Ga2BP3 (I-4m2, No. 119)
functional: GGA-PBEsol
elastic stiffness coefficient c13: 70.05 GPa
elastic stiffness coefficient c33: 191.3 GPa
elastic stiffness coefficient c44: 81.81 GPa
ν_VRH: 0.234
hardness (Vickers, empirical estimate): 10.30 GPa
polycrystalline longitudinal sound velocity: 7.031 km s⁻¹

RhAg5 (P4/mmm, No. 123)
functional: GGA-PBEsol
elastic stiffness coefficient c13: 120.5 GPa
elastic stiffness coefficient c33: 167.1 GPa
elastic stiffness coefficient c44: 61.37 GPa
largest on-site spin moment: 0.443 μ_B
ν_VRH: 0.359
polycrystalline longitudinal sound velocity: 4.191 km s⁻¹

RbIn4I5 (I4/m, No. 87)
functional: GGA-PBEsol
elastic stiffness coefficient c13: 3.34 GPa
elastic stiffness coefficient c33: 42.27 GPa
elastic stiffness coefficient c44: 1.89 GPa
ν_VRH: 0.335

Cu3Ir (I4/mmm)
functional: GGA-PBEsol
elastic stiffness coefficient c13: 194.8 GPa
elastic stiffness coefficient c33: 256.9 GPa
elastic stiffness coefficient c44: 103.7 GPa
isotropically averaged Drude plasma energy: 3.474 eV
Drude plasma frequency for light polarized in the basal plane: 3.840 eV
free-carrier plasma energy in the c direction: 2.592 eV

MoRh2Al (P4/mmm, No. 123)
functional: HSE06 hybrid DFT
elastic stiffness coefficient c13: 177.9 GPa
elastic stiffness coefficient c33: 407.6 GPa
elastic stiffness coefficient c44: 178.9 GPa
ν_VRH: 0.251
polycrystalline longitudinal sound velocity: 6.864 km s⁻¹
aggregate shear-wave velocity VS: 3.959 km s⁻¹

Ca4B2O6BrCl (P3m1, No. 156)
functional: GGA-PBEsol
elastic stiffness coefficient c13: 31.19 GPa
elastic stiffness coefficient c33: 84.55 GPa
elastic stiffness coefficient c44: 17.43 GPa
ν_VRH: 0.299
polycrystalline longitudinal sound velocity: 5.856 km s⁻¹
aggregate shear-wave velocity VS: 3.135 km s⁻¹

CdScSe2 (R-3m, No. 166)
functional: HSE06 hybrid DFT
elastic stiffness coefficient c13: 24.70 GPa
elastic stiffness coefficient c33: 83.14 GPa
elastic stiffness coefficient c44: 16.43 GPa
ν_VRH: 0.285
polycrystalline longitudinal sound velocity: 3.689 km s⁻¹
aggregate shear-wave velocity VS: 2.022 km s⁻¹

TaRh2Al (P4/mmm, No. 123)
functional: GGA-PBEsol
elastic stiffness coefficient c13: 173.0 GPa
elastic stiffness coefficient c33: 361.0 GPa
elastic stiffness coefficient c44: 136.9 GPa
ν_VRH: 0.288
polycrystalline longitudinal sound velocity: 5.723 km s⁻¹
aggregate shear-wave velocity VS: 3.124 km s⁻¹

Ca4GeS5 (I4)
functional: GGA-PBEsol
elastic stiffness coefficient c13: 19.30 GPa
elastic stiffness coefficient c33: 131.4 GPa
elastic stiffness coefficient c44: 28.19 GPa
ν_VRH: 0.232
polycrystalline longitudinal sound velocity: 6.093 km s⁻¹
aggregate shear-wave velocity VS: 3.599 km s⁻¹

Pd2InGa (P4/mmm, No. 123)
functional: HSE06 hybrid DFT
elastic stiffness coefficient c13: 117.1 GPa
elastic stiffness coefficient c33: 173.3 GPa
elastic stiffness coefficient c44: 52.15 GPa
ν_VRH: 0.369
polycrystalline longitudinal sound velocity: 4.285 km s⁻¹
aggregate shear-wave velocity VS: 1.954 km s⁻¹

TiCo2Al2 (I4/mmm, No. 139)
functional: GGA-PBEsol
elastic stiffness coefficient c13: 137.3 GPa
elastic stiffness coefficient c33: 182.2 GPa
elastic stiffness coefficient c44: 135.8 GPa
largest on-site spin moment: 1.316 μ_B
ν_VRH: 0.284
polycrystalline longitudinal sound velocity: 6.744 km s⁻¹

BaSnWO6 (P312)
functional: DFT-LDA
elastic stiffness coefficient c13: 56.88 GPa
elastic stiffness coefficient c33: 87.54 GPa
elastic stiffness coefficient c44: 36.05 GPa
ν_VRH: 0.331
polycrystalline longitudinal sound velocity: 4.652 km s⁻¹
aggregate shear-wave velocity VS: 2.337 km s⁻¹

TiNbRu (I4mm, No. 107)
functional: HSE06 hybrid DFT
elastic stiffness coefficient c13: 144.0 GPa
elastic stiffness coefficient c33: 340.3 GPa
elastic stiffness coefficient c44: 119.2 GPa
ν_VRH: 0.272
polycrystalline longitudinal sound velocity: 6.577 km s⁻¹
aggregate shear-wave velocity VS: 3.681 km s⁻¹

TiZr2MoN4 (P3m1, No. 156)
functional: GGA-PBEsol
elastic stiffness coefficient c13: 164.3 GPa
elastic stiffness coefficient c33: 636.9 GPa
elastic stiffness coefficient c44: 124.5 GPa
largest on-site spin moment: 0.147 μ_B
ν_VRH: 0.277
polycrystalline longitudinal sound velocity: 7.945 km s⁻¹

NaCdP (P63/mmc, No. 194)
functional: PBEsol+D3(BJ)
remark: doubtful: it relaxed to a cell whose proportions differ from the given one's by over 8%
elastic stiffness coefficient c13: 26.34 GPa
elastic stiffness coefficient c33: 25.28 GPa
elastic stiffness coefficient c44: 24.89 GPa
ν_VRH: 0.250
polycrystalline longitudinal sound velocity: 4.064 km s⁻¹
aggregate shear-wave velocity VS: 2.345 km s⁻¹

Ba2Ag (P-3m1, No. 164)
functional: HSE06 hybrid DFT
elastic stiffness coefficient c13: 6.73 GPa
elastic stiffness coefficient c33: 15.42 GPa
elastic stiffness coefficient c44: 4.04 GPa
ν_VRH: 0.311
polycrystalline longitudinal sound velocity: 2.026 km s⁻¹
aggregate shear-wave velocity VS: 1.061 km s⁻¹

NaCd2AlS4 (I-42m, No. 121)
functional: GGA-PBEsol
elastic stiffness coefficient c13: 45.66 GPa
elastic stiffness coefficient c33: 49.01 GPa
elastic stiffness coefficient c44: 24.53 GPa
ν_VRH: 0.362
polycrystalline longitudinal sound velocity: 4.477 km s⁻¹
aggregate shear-wave velocity VS: 2.081 km s⁻¹

MoVS3Se (P3m1, No. 156)
functional: rVV10
elastic stiffness coefficient c13: 14.09 GPa
elastic stiffness coefficient c33: 54.90 GPa
elastic stiffness coefficient c44: 11.17 GPa
largest on-site spin moment: 0.773 μ_B
ν_VRH: 0.261

CsInI2 (R-3m)
functional: DFT-LDA
elastic stiffness coefficient c13: 16.13 GPa
elastic stiffness coefficient c33: 21.42 GPa
elastic stiffness coefficient c44: 14.27 GPa
ν_VRH: 0.337
polycrystalline longitudinal sound velocity: 2.369 km s⁻¹
aggregate shear-wave velocity VS: 1.175 km s⁻¹

HfVW (P3m1, No. 156)
functional: GGA-PBEsol
elastic stiffness coefficient c13: 142.2 GPa
elastic stiffness coefficient c33: 244.7 GPa
elastic stiffness coefficient c44: 79.81 GPa
isotropically averaged Drude plasma energy: 4.864 eV
Drude plasma frequency for light polarized in the basal plane: 4.383 eV
free-carrier plasma energy in the c direction: 5.706 eV

CsCa2InCl6 (R3, No. 146)
functional: GGA-PBEsol
elastic stiffness coefficient c13: 17.36 GPa
elastic stiffness coefficient c33: 29.48 GPa
elastic stiffness coefficient c44: 14.18 GPa
ν_VRH: 0.315
polycrystalline longitudinal sound velocity: 3.550 km s⁻¹
aggregate shear-wave velocity VS: 1.844 km s⁻¹

Ir2InAl (P4/mmm, No. 123)
functional: GGA-PBEsol
elastic stiffness coefficient c13: 179.3 GPa
elastic stiffness coefficient c33: 280.8 GPa
elastic stiffness coefficient c44: 98.42 GPa
ν_VRH: 0.318
polycrystalline longitudinal sound velocity: 4.825 km s⁻¹
aggregate shear-wave velocity VS: 2.494 km s⁻¹

Ba2CN2O (R-3m)
functional: GGA-PBEsol
elastic stiffness coefficient c13: 49.21 GPa
elastic stiffness coefficient c33: 111.3 GPa
elastic stiffness coefficient c44: 6.65 GPa
ν_VRH: 0.407
polycrystalline longitudinal sound velocity: 4.176 km s⁻¹
aggregate shear-wave velocity VS: 1.655 km s⁻¹

Be2AuGaSe4 (I-42m, No. 121)
functional: GGA-PBEsol
elastic stiffness coefficient c13: 59.60 GPa
elastic stiffness coefficient c33: 106.3 GPa
elastic stiffness coefficient c44: 39.31 GPa
ν_VRH: 0.312
polycrystalline longitudinal sound velocity: 4.324 km s⁻¹
aggregate shear-wave velocity VS: 2.259 km s⁻¹